Simulation summary

We ran r2SCAN+U on GeMnO6Pt (P-31c, trigonal) (T = 300 K) and found that its cutoff frequency for 50% of the phonon heat transport in 100 nm grains is 107 cm⁻¹ and its cutoff frequency for 90% of the phonon heat transport in 100 nm grains is 287 cm⁻¹.